Computed values

YF3(010), reaction Y* + F* + HCOOH(g) → Y(HCOO)* + HF(g) at a top Y atom (originally bonded to 8 F), 1.66 nm² cell
functional: HSE06-D3(BJ)//r²SCAN+rVV10
remark: not checked against measurements
reaction energy ΔE for taking up the ligand: -0.11 eV

Si(001) surface with a 2×1 surface unit cell and Cl termination, reaction AsH3(g) + Cl* → AsH2* + HCl(g) (exchange with a surface group; the two bonds swap partners) at a surface Ge atom next to Ge, periodic surface cell, 2.36 nm²
functional: ωB97M-V//r²SCAN+rVV10
remark: not checked against measurements; includes a rearrangement after desorption
E_des (product): -0.14 eV

a-Ga-Zn-O (cation ratio Ga:Zn = 2:1), O atom (bonded to 2 Ga and 1 Zn; 2.74 Å from the defect) at an O vacancy holding one H (charge +1; as H on metal; the missing O was bonded to 2 Ga and 1 Zn; nearest metals Ga at 1.8 Å, Zn at 2.0 Å, Ga at 2.5 Å, Zn at 3.1 Å and Ga at 3.3 Å)
functional: LAK on r²SCAN geometries
remark: such values missed their lab check; a learned potential made the glass
¹⁷O C_Q: 4.59 MHz

monoclinic ZrO2, point defect H_i, charge 0, spin 1/2, about C1 symmetry, nucleus: Zr with 7 O at 2.13 to 2.26 Å and 1 H at 2.36 Å, with the most spin
functional: hybrid DFT (HSE06)
remark: this charge is never the stable one
atomic spin population (Voronoi partitioning): 0.362 electrons
local s-channel spin population (PAW-sphere projection): 0.030 electrons
atomic d spin population ρd (PAW sphere): 0.269 electrons
f component of the site's PAW-sphere spin magnetisation: 0.001 electrons

single Si_ad on clean W2N(001) (β-Mo2N type, tetragonal)
functional: RPBE
remark: the same calculation in r2SCAN+rVV10 missed its lab check on barriers; the surface is metastable, as it has a lower form
minimum activation energy for surface diffusion by hopping: 1.576 eV

strontium-doped HfO2 in the polar Pca2_1 phase, Sr on 3.12% of cation sites with compensating V_O on 1.56% of O sites, (001) film, -2% biaxial strain, Hf31SrO63 SQS cell, homogeneous polarization switching via Pbcm with O crossing the cation planes
functional: DFT (r2SCAN)
remark: not checked against measurements
transition-state energy for polarization switching, relative to the initial polar state: 152.4 meV per formula unit
ΔE between final and initial polarization states, E_final − E_initial, with dopants kept on their original sites: -0.1 meV per formula unit
half of the polarisation reversal 2P_s along the c-axis: 65.5 μC cm⁻²

sublimation 1/2 Hf2(dmap)2(OiPr)6(s) → HfC14H33NO4(g), molecular crystal, P-1, Z = 2 per primitive cell, hypothetical packing taken from the Zr analogue, ordered model of a disordered structure
functional: r²SCAN-D4//rev-vdW-DF2
remark: the same calculation in rev-vdW-DF2 missed its lab check on differences between like compounds
static sublimation energy without vibrational contributions: 155.1 kJ/mol
estimated sublimation enthalpy ΔH_sub at 298 K (static ΔE_sub − 2RT): 150.2 kJ/mol

a-Ga-Zn-O (cation ratio Ga:Zn = 1:5), Zn atom (bonded to 3 O at 1.85 to 1.91 Å), quenched sample no. 1, free of defects
functional: LAK on r²SCAN geometries
remark: such values missed their lab check; a learned potential made the glass
⁶⁷Zn quadrupolar coupling constant C_Q: 55.9 MHz

Au adsorbed on free-standing single-layer 2H-MoSe2
functional: rev-vdW-DF2
stable charge state at midgap Fermi level: 0.00 e

reaction in water in which HF, acting with acetic acid, cleaves the Si–O bond of a Si(OH)2F-OSi(OH)3 cluster used to model SiO2, extra explicit H2O: 3, etchant: 1 mol/L, preassociated, mechanism: associative
functional: PBE0-D3(BJ)/SMD//B3LYP-D4
remark: this method missed its lab check
relative Gibbs energy of the post-reaction complex (25 °C, separated reactants as zero): -3.0 kJ/mol

H/Si(110) (H-capped everywhere but the reacting site), band of the Si-N stretch of NH2 bonded to Si (mixed with the motion of the slab's own bonds; one mode per cell) at the reacting site after the step NH3(g) → NH2* + H* (at two bonded surface atoms (bare Si and bare Si)), supercell cross-section 1.3 nm²
functional: r²SCAN+rVV10
remark: the product may have lower forms
average bond length for the stretching mode: 1.730 angstrom
bond-projected interatomic force constant in Cartesian coordinates: 21.3 eV/Å²
participation of the named motion in the band: 80 %

a-In–Ga–Zn–O with cation ratio In:Ga:Zn = 2:1:2, Ga atom (bonded to 4 O; 3.94 Å from the defect) at an O vacancy holding one H (charge +1; as H on metal; the missing O was bonded to 2 In and 2 Zn; nearest metals Zn at 1.8 Å, Zn at 1.9 Å, In at 2.2 Å, In at 2.6 Å and Ga at 3.4 Å)
functional: HSE06 on r²SCAN geometries
remark: such values missed their lab check; a learned potential made the glass
NQCC C_Q for Ga-71: -9.5 MHz

GaSb in F-43m, no. 216, germanium replacing gallium at the intrinsic stacking fault on the (111) plane, net charge +1 e
functional: PBEsol on r²SCAN geometries
remark: not checked against measurements
dopant segregation energy at the site closest to the fault plane, taken from the side of the polar fault with the lower dopant energy, negative values meaning segregation is favored: -0.005 eV
dopant segregation energy at the most favorable site near the fault, taken from the side of the polar fault with the lower dopant energy, negative values meaning segregation is favored: -0.006 eV

SiO2, O recoil, α-quartz structure, PKA coordinated by 2 Si, 180-atom supercell, T = 0 K, recoil direction ~3° from [11-20] and 22° from the direction to a bonded neighbor, impact parameter 0.3 Å to the O atom 4.9 Å ahead, single trajectory at a PKA energy of 39.1 eV
functional: DFT (r2SCAN)
remark: not checked against measurements
E_stored (relaxed defect configuration): 5.89 eV

gaseous SiH3I, name: iodosilane
functional: binary-encounter-Bethe (BEB) theory on Hartree-Fock orbitals with an ωB97M-V threshold
remark: not checked against measurements
σ_max (total electron-impact ionization): 9.89 Å²
electron impact energy at maximum σ_ion: 56 eV

NH2/H-terminated AlN(10-10) (one NH2 on each top-layer Al, one H on each top-layer N), surface N atom (bonded to 3 Al, and to Al of the adsorbate; 1.8 Å below the adsorbate-free surface's top heavy atom) beside the adsorbed product of the step N-H* + AlBr3 → N-AlBr2* + HBr, coverage = 1.08/nm2
functional: r²SCAN+rVV10
remark: the product may have lower forms
N-Al bond length (min): 1.86 angstrom
longest N-Al bond distance: 1.88 angstrom
length of the N-Al bond to the adsorbed species: 1.94 angstrom

unsupported ultrathin film of rutile-phase GeO2 (P42/mnm) consisting of 10 cation planes parallel to (001), before adsorption
functional: r²SCAN+rVV10
remark: not checked against measurements; the k-mesh can miss a band edge
bulk-referenced electron affinity (average of the two surfaces): 4.66 eV

BH2Cl adsorbed on the W(110) surface
functional: optB88-vdW//rev-vdW-DF2
remark: the same calculation in rev-vdW-DF2 missed its lab check
chemisorption or physisorption energy (negative if bound): -2.70 eV
reaction energy to form it from the gases BH3, HCl and H2: -3.66 eV

gaseous SeH(tBu), name: (tert-butyl)hydridoselenium
functional: CCSD(T)//ωB97X-D3(BJ)
remark: not checked against measurements; the ion is at best metastable
adiabatic EA (anion relaxes to weakly associated fragments): -0.18 eV
vertical detachment energy (VDE) of the anion as a loosely bound fragment complex: 2.35 eV

P substituting for Si at the (211) twin boundary in C11b WSi2, substituting for Si 1.2 Å from the boundary plane, one solute atom per 0.85 nm²
functional: DFT (r2SCAN)
remark: not checked against measurements
solute segregation energy, referenced to a substitutional site in bulk WSi2 (negative values favour segregation): -0.56 eV

diamond (C), point defect As_C, q = +1, defect density 1×10²⁰ cm⁻³, without phonon-carrier scattering
functional: PBEsol (partly with r²SCAN force constants) + T-matrix and Boltzmann transport
remark: the same calculation in r2SCAN missed its lab check on dopants that give free carriers; from a small supercell, whose images affect the defect strongly
mode-averaged phonon-defect scattering rate at ν = 4 THz: 1.9 ns⁻¹
mode-averaged phonon-defect scattering rate at ν = 6 THz: 20 ns⁻¹
mode-averaged phonon-defect scattering rate at ν = 8 THz: 330 ns⁻¹
mode-averaged phonon-defect scattering rate at ν = 12 THz: 130 ns⁻¹
mode-averaged phonon-defect scattering rate at ν = 16 THz: 90 ns⁻¹
mode-averaged phonon-defect scattering rate at ν = 24 THz: 84 ns⁻¹

monoclinic HfO2 in P21/c, Ti on Hf's site next to interstitial O, in its lowest form at each charge
functional: DD-r²SCAN
remark: not checked against measurements
lowest principal value of the defect elastic dipole, q = -2, Fermi energy at the valence-band maximum (expansion positive): -9.9 eV
elastic dipole tensor, middle principal component, q = -2, EF at VBM, positive if the defect expands the lattice: -6.7 eV
maximum eigenvalue of the elastic dipole tensor Pij for q = -2 and EF = E_VBM (positive = expansive): 4.7 eV

the gas-phase dissociation GeMe(NH2)2 → GeMe(NH2) + NH2
functional: PBE0-D3(BJ)//ωB97X-D3(BJ)
remark: not checked against measurements
dissociation energy at 0 K: 1.92 eV

amorphous In-Ga-Zn oxide (In:Ga:Zn = 1:4:1), O atom (neighbours Ga at 1.82 Å (which has 4 O), Zn at 1.90 Å (4 O), Ga at 1.92 Å (3 O); 3.29 Å from the defect) at an O vacancy holding one H (charge -1; as H on metal; the missing O was bonded to 1 In and 2 Ga; nearest metals Ga at 1.7 Å, In at 1.8 Å, Ga at 2.3 Å, Ga at 3.2 Å and Ga at 3.3 Å)
functional: DFT (r2SCAN)
remark: not checked against measurements; a learned potential made the glass; metals trap two of the electrons, and in HSE06 such forms are almost never as stable as charge +1; without the cell's charged background, about 0.2 eV higher per unit of positive charge; with the core hole its sign may differ
ΔEB(O 1s, initial state) with respect to the pristine-film O average: -0.43 eV
O 1s BE shift (initial state only, same atom, defective minus pristine): -0.45 eV